6H-silicon carbide(11-20) (P6_3mc) was studied in band alignment (HSE06, as a correction to r2SCAN+rVV10), where its HSE06 driving force for photocatalytic H₂ evolution at pH 7 equals 0.45 eV, its band-edge overpotential for oxygen evolution χ(O₂) at pH 7 (HSE06) equals 1.23 eV and its HSE06 limiting driving force for water splitting at pH 7 on the most stable surface equals 0.45 eV.